First-principles data

According to r2SCAN+rVV10//rev-vdW-DF2, Al(CH3)2 adsorbed on Al-terminated γ-TiAl(110) precovered with 4.4 N(CH3)2 per nm² (supercell area of 1.37 nm²) (remark: the same calculation in rev-vdW-DF2 missed its lab check on clean surfaces; the layer rearranges into a higher form than its reference, and a lower one may exist; an adsorbed state may be short-lived; the slab's lower magnetic state isn't used) has a ΔΔE_ads vs. clean surface (positive = weaker binding) of 0.16 eV.